## rocksalt TiC (Fm3̄m), uniaxially strained by +2% along [111]
HISS results
density of states within about 0.2 eV of the Fermi level: 0.085 states/eV per atom
energy relative to the unstrained cell: 6.460 meV/atom
uniaxial stress, positive in tension: 10.68 GPa

## LaRu2SiAs (I4mm), +1% biaxial strain in the (001) plane, other dimensions held
HSE06 results
density of states within about 0.2 eV of the Fermi level: 0.327 states/eV per atom

## ZrSn₂CuN (P4/mmm)
r²SCAN results
remark: doubtful
density of states within about 0.2 eV of the Fermi level: 0.423 states/eV per atom

## Ti₄AlAsN₂ (P6̄m2)
HISS results
density of states within about 0.2 eV of the Fermi level: 0.320 states/eV per atom

## Nb3Co2In3 (P-62m)
v2-sregTM results
density of states within about 0.2 eV of the Fermi level: 0.380 states/eV per atom
spin polarisation near the Fermi level: -18.81 %
largest spin moment on one atom: 1.027 μB

## TiV₆Ga (Amm2), cell parameters taken from TiNb₆Ga
rMS-RPBEl results
density of states within about 0.2 eV of the Fermi level: 1.488 states/eV per atom

## Cd₂MgSe₂Te (Immm), cell parameters taken from Pb₂MgSe₂Te
r2SCAN+rVV10 results
density of states within about 0.2 eV of the Fermi level: 0.076 states/eV per atom

## V2H (C2/m)
HSE06 results
density of states within about 0.2 eV of the Fermi level: 0.466 states/eV per atom
mean Fermi velocity: 4.971 10⁵ m/s

## Ni3Zn3Al (R-3m)
vdW-DF-C09 results
remark: doubtful
density of states within about 0.2 eV of the Fermi level: 0.339 states/eV per atom

## Pt₃Mg (Cmmm)
HSEsol+SOC results
density of states within about 0.2 eV of the Fermi level: 0.520 states/eV per atom
mean Fermi velocity: 5.940 10⁵ m/s

## V₄GaGe (P4/mmm), +2% (001) biaxial strain
PBEsol results
density of states within about 0.2 eV of the Fermi level: 0.836 states/eV per atom
energy relative to the unstrained cell: 11.09 meV/atom
mean in-plane stress, positive in tension: 6.312 GPa

## HfTaNbC₃ (Imm2), uniaxial strain ∥ [100]: -1.5%, transverse dimensions constant
r²SCAN results
density of states within about 0.2 eV of the Fermi level: 0.281 states/eV per atom
energy relative to the unstrained cell: 4.882 meV/atom
uniaxial stress, positive in tension: -9.159 GPa